First-principles data

Bi3GaS3Se3 (Pm)
functional: rev-vdW-DF2
enthalpy of formation: -0.4 eV per atom

ordered Sc₂Te₀.₅Se₀.₅ (Cmcm)
functional: r2SCAN+SOC
remark: doubtful: it includes the strain energy of another functional's geometry
enthalpy of formation: -1.0 eV per atom

PtRbO₆I (P312)
functional: TM
remark: doubtful: it includes the strain energy of another functional's geometry
enthalpy of formation: -0.8 eV per atom

intermetallic Hf₃Pd₂In₃ (P6̄2m)
functional: r2SCAN
enthalpy of formation: -0.5 eV per atom

KLi2LaI6 (R3)
functional: BLYP+D3(BJ)
enthalpy of formation: -1.9 eV per atom

ordered Mg₀.₅Hg₀.₂₅Zn₀.₂₅Se (I4̄2m)
functional: PBEsol
enthalpy of formation: -0.8 eV per atom

GaB4As2P2Sb (P1)
functional: HSE06
enthalpy of formation: -0.1 eV per atom

CaMgTe2Mo2O12 (P-4)
functional: r2SCAN+rVV10
enthalpy of formation: -2.2 eV per atom

hafnium tin platinum sulfide (HfSnPtS₆) (P312)
functional: optB88-vdW
remark: doubtful: it includes the strain energy of another functional's geometry
enthalpy of formation: -0.9 eV per atom

ordered MgMo₀.₅W₀.₅Se₄ (P2)
functional: PET-OMAD-S (machine-learned potential)
enthalpy of formation: -0.4 eV per atom

copper indium chloride (CuInCl₄) (I4̄)
functional: r2SCAN
enthalpy of formation: -1.1 eV per atom

intermetallic Y₂Cu₃Ga₂ (C2/m)
functional: PBEsol
enthalpy of formation: -0.4 eV per atom

Ni₂SrSi₂N (I4/mmm)
functional: vdW-DF-cx
remark: doubtful: it includes the strain energy of another functional's geometry
enthalpy of formation: -0.8 eV per atom

intermetallic Mg₃Y₄Bi (R3̄m)
functional: r2SCAN+SOC
remark: doubtful: it includes the strain energy of another functional's geometry
enthalpy of formation: -0.3 eV per atom

In3BiTe4 (I4/mmm)
functional: PET-MAD-S 1.6 (machine-learned potential)
enthalpy of formation: -0.3 eV per atom

intermetallic MnAuAg (I4mm)
functional: PBEsol
enthalpy of formation: 0.1 eV per atom